Simulation summary

1. ZnSrNF (100) [P4/nmm], 7.3 Å thick film: DFT-PBE (remark: doubtful: it includes the strain energy of another functional's geometry) specific surface energy 0.42 J/m²